Computed values

Within DFT-PBEsol, intermetallic Ni4PdPt (C2/m, monoclinic) is found to have a heat of formation of 0.0 eV/atom.